PET-OMAD-S (machine-learned potential) gives intermetallic MgAl₄ [P1̄] (remark: doubtful) a lowest optical phonon at the zone centre (negative if imaginary) of 140.9 cm⁻¹. r2SCAN predicts that neutral interstitial silicon in hafnium iridium platinum silicide (Hf₂IrPtSi₂) [Pmc2₁] (24-site supercell, all Δμ = 0 relative to the elemental phases) has a formation energy of 4.35 eV. PBEsol gives Rb2PdAgF6 [I4/mmm] a density of states within about 0.2 eV of the Fermi level of 0.347 states/eV per atom, a shear modulus (Hill average) of 17.93 GPa, a Young's modulus (Hill average) of 48.33 GPa, an elastic constant C11 of 76.02 GPa, an elastic constant C12 of 49.75 GPa and an elastic constant C13 of 31.72 GPa. RPBE predicts that the (112̄0) surface of ordered Mg₀.₅Cd₀.₂₅Zn₀.₂₅S [P3m1] (film 4.0 angstroms in thickness) has an ionization energy of 6.22 eV.